Rb₅Nb₂S₄Cl₉ (Immm) / r2SCAN+rVV10 / electron effective mass along the a axis: 1.9 m0